formula; case; method; remark; result
free-standing (101) slab of polar orthorhombic (Pca21) Hf0.5Zr0.5O2 with 8 cation layers; 3 F⁻ added at the positive polar surface and 3 F replacing O at the negative one per 74 Å², 1×2 in-plane supercell, polar c axis, Hf planes alternating with Zr planes; r2SCAN+rVV10; not checked against measurements; "average bond length in cation layer 1 from the positive polar surface 2.051 angstrom; average bond length in cation layer 2 from the positive polar surface 2.149 angstrom; average bond length in cation layer 3 from the positive polar surface 2.155 angstrom; average bond length in cation layer 4 from the positive polar surface 2.159 angstrom; average bond length in cation layer 5 from the positive polar surface 2.139 angstrom; average bond length in cation layer 6 from the positive polar surface 2.140 angstrom"
isolated slab with 6 metal-atom layers built from bulk antipolar Pbca HfO2 in the (001) orientation; indices based on a 10.0 × 5.2 × 5.0 Å unit cell, F substituted for 2 O per 52 Å² on each face, 2 F per O removed; r2SCAN+rVV10; not checked against measurements; "avg. bond length (cation layer no. 1 from the surface, top/bottom avg.) 2.061 angstrom; avg. bond length (cation layer no. 2 from the surface, top/bottom avg.) 2.136 angstrom; avg. bond length (cation layer no. 3 from the surface, top/bottom avg.) 2.132 angstrom"